DFT results

a-InGaZnO4 (low density, 5.53 g/cc), O atom (of a hydroxyl; neighbours Ga at 2.12 Å (which has 5 O), In at 2.23 Å (6 O), In at 2.27 Å (5 O); H at 0.964 Å; 0.96 Å from the defect) at interstitial H (charge +1; as a hydroxyl; nearest metals In at 2.6 Å, Ga at 2.6 Å, In at 3.0 Å, Ga at 3.0 Å and Zn at 3.5 Å), smeared by 1 eV, energy axis anchored to the peak position measured for ZnO by r²SCAN with half a core hole (remark: not checked against measurements; a learned potential made the glass; includes a lasting rearrangement of the glass) -> peak cross-section of the O K-edge absorption (1st of 3 peaks) 1.29 Mb, peak cross-section of the O K-edge absorption (2nd of 3 peaks) 0.67 Mb, peak cross-section of the O K-edge absorption (3rd of 3 peaks) 0.81 Mb